DFT results

transition-state theory on r2SCAN+rVV10 predicts that the reaction O-H* + SiCl4 → O-SiCl3* + HCl (first ligand exchange) on Ge(100)-(2×1), with one OH and one H on each dimer, and every OH on the same side of the row (1.28 nm² cell) (remark: this method missed its lab check on barriers) has a log10(rate/s⁻¹) per free site from the gas at 1 Torr, 100 °C of 2.0, a log10(rate/s⁻¹) per free site from the gas at 1 Torr, 200 °C of 1.8, a log10(rate/s⁻¹) per free site from the gas at 1 Torr, 300 °C of 1.6, a log10(rate/s⁻¹) per free site from the gas at 1 Torr, 400 °C of 1.6, a log k (base 10, s⁻¹) referenced to the adsorbed state, T = 100 °C of 8.2 and a log k (base 10, s⁻¹) referenced to the adsorbed state, T = 200 °C of 9.3.
transition-state theory on HSE06-D3(BJ)//r2SCAN+rVV10 gives the reaction OH* + H2S → SH* + H2O (surface group's replacement) on hydroxylated anatase TiO2(001) surface with a terminal OH density of 4.7 nm⁻² (1.28 nm² surface cell) (remark: not checked against measurements; the products lie above the transition state) a log10(rate/s⁻¹) per free site from the gas at 1 Torr, 100 °C of -3.3, a log10(rate/s⁻¹) per free site from the gas at 1 Torr, 200 °C of -2.2, a log10(rate/s⁻¹) per free site from the gas at 1 Torr, 300 °C of -1.4, a log10(rate/s⁻¹) per free site from the gas at 1 Torr, 400 °C of -0.8, a log k (base 10, s⁻¹) referenced to the adsorbed state, T = 100 °C of 0.8 and a log k (base 10, s⁻¹) referenced to the adsorbed state, T = 200 °C of 3.2.
transition-state theory on HSE06-D3(BJ)//r2SCAN+rVV10 predicts that the ligand transfer F* + SiCl3(CH3) → Cl* + SiFCl2(CH3), which hands Cl to a top Zr atom (originally bonded to 6 F) on β-ZrF4 (100) facet (1.54 nm² surface cell) (remark: r2SCAN+rVV10 missed its lab check on barriers) has a log10(rate/s⁻¹) per free site, from the gas at 1 Torr and 150 °C of -3.4, a log10(rate/s⁻¹) per free site, from the gas at 1 Torr and 250 °C of -2.8, a log10(rate/s⁻¹) per free site, from the gas at 1 Torr and 350 °C of -2.4, a common logarithm of the elementary-step rate constant in s⁻¹ at 150 °C, referenced to the adsorbed state of 1.3, a common logarithm of the elementary-step rate constant in s⁻¹ at 250 °C, referenced to the adsorbed state of 3.3 and a common logarithm of the elementary-step rate constant in s⁻¹ at 350 °C, referenced to the adsorbed state of 4.7.
transition-state theory on HSE06-D3(BJ)//r2SCAN+rVV10 with a ωB97M-V cluster correction gives the etch step (*O)SiF3 + FNO(g) → *ONO + SiF4(g) (FNO breaking the last Si-O back bond; once the site has reacted with 1 HF) on (0001)-oriented α-quartz (SiO2) with 9.7 × 10¹⁴ geminal surface hydroxyls per cm² (1.44 nm² surface cell) (remark: r2SCAN+rVV10 missed its lab check on barriers; a lower path may exist) a log10(r/s⁻¹) for barrier crossing per vacant site from the gas at 1 Torr and 25 °C of -17.0, a log10(r/s⁻¹) for barrier crossing per vacant site from the gas at 1 Torr and 250 °C of -9.5, a log10(r/s⁻¹) for barrier crossing per vacant site from the gas at 1 Torr and 600 °C of -5.4, a log₁₀ k (s⁻¹) for the step from an intermediate at 25 °C of -7.1 and a log₁₀ k (s⁻¹) for the step from an intermediate at 250 °C of 1.6.